rock salt KCl (Fm-3m) was studied in r²SCAN, where its directionally averaged hole effective mass (harmonic mean) equals 1.680 m_e.

Within GGA-PBEsol, GeSi<sub>2</sub>N<sub>4</sub> (P2<sub>1</sub>/m) (uniaxially strained by +1% along [010]) is found to have a directionally averaged hole effective mass (harmonic mean) of 1.078 m_e, a strain energy of 1.471 meV/atom and a uniaxial stress (tension positive) of 4.368 GPa.

trigonal Y<sub>2</sub>O<sub>2</sub>S ((11-20) biaxial strain, ε<sub>∥</sub> = +2%, ε<sub>⊥</sub> = 0) was studied in LDA, where its directionally averaged hole effective mass (harmonic mean) equals 0.922 m_e.

Mg<sub>2</sub>GeSiO<sub>6</sub> (R3) was studied in r²SCAN+rVV10, where its directionally averaged hole effective mass (harmonic mean) equals 2.167 m_e.

Within SCAN, In3YAl2N6 (Cm) is found to have a directionally averaged hole effective mass (harmonic mean) of 1.305 m_e.

Within r²SCAN, ScInN<sub>2</sub> (P4/mmm) (+1% [110] uniaxial strain, lateral dimensions fixed) (remark: doubtful) is found to have a directionally averaged hole effective mass (harmonic mean) of 0.599 m_e.

Rb<sub>6</sub>Cl<sub>5</sub>Br (Cmmm) was studied in GGA-PBEsol (remark: doubtful), where its directionally averaged hole effective mass (harmonic mean) equals 1.422 m_e.

Within GGA-PBE, TiSiC<sub>2</sub> (P6<sub>3</sub>mc) is found to have a directionally averaged hole effective mass (harmonic mean) of 0.597 m_e.